Simulation summary

| Crystal | Space group | System | Functional | Minimum W–Sb interatomic distance in charge state +1 [Å] | W displacement from the ideal lattice site, charge state +1 [Å] |
|---|---|---|---|---|---|
| tetragonal GaAlSb2 | #115 | W dopant on a Ga site, alloy with ordered site occupancies | r2SCAN+rVV10 | 2.67 | 0.06 |